Simulation summary

r²SCAN+rVV10 shifted to the HSE06 gap predicts that BiSBr (space group Pnma) has a real part of the refractive index for E ∥ a at 589 nm of 2.93, a n_b(589 nm) of 3.04 and a c-axis refractive index at 589 nm of 2.94. r²SCAN shifted to the HSE06 gap gives Y4MgS7 (space group Cm) a principal index of refraction at λ = 589 nm with vibration direction 28° from c of 2.57, a refractive index at 589 nm in a direction 13° from the a axis of 2.62 and a n_b(589 nm) of 2.67. r²SCAN+rVV10 shifted to the HSE06 gap gives Sr3Al2As4 (space group C2/c) a principal index of refraction at λ = 589 nm with vibration direction 41° from c of 3.14, a refractive index at 589 nm in a direction 41° from the a axis of 3.28 and a n_b(589 nm) of 3.37. r²SCAN+rVV10 shifted to the HSE06 gap predicts that Pm2Cl3 (space group C2/m) has a n_b(589 nm) of 2.03, a refractive index at 589 nm in a direction 15° from the a axis of 1.97 and a principal index of refraction at λ = 589 nm with vibration direction 42° from c of 2.69. r²SCAN+rVV10 shifted to the HSE06 gap gives C13H8N4O (space group P-1) a n(589 nm) at 46° from the b axis of 1.59, a principal index of refraction at λ = 589 nm with vibration direction 32° from c of 1.93 and a refractive index at 589 nm in a direction 29° from the a axis of 1.99. r²SCAN+U+rVV10 shifted to the HSE06 gap gives TlMnPuBr6 (space group P-31c) a refractive index at 589 nm (E ⊥ c) of 1.88 and a c-axis refractive index at 589 nm of 1.85. r²SCAN shifted to the HSE06 gap gives CsTlTiO3 (space group Cmcm) a real part of the refractive index for E ∥ a at 589 nm of 2.07, a n_b(589 nm) of 2.07 and a c-axis refractive index at 589 nm of 2.04. r²SCAN+rVV10 shifted to the HSE06 gap predicts that LiAg2BrCl2 (space group Cmc21) has a real part of the refractive index for E ∥ a at 589 nm of 1.89, a n_b(589 nm) of 1.92 and a c-axis refractive index at 589 nm of 1.97.